First-principles data

We ran LDA on the cadmium cobalt fluoride CdCoF4 in P4/mmm and found that its formation enthalpy is -2.0 eV/atom.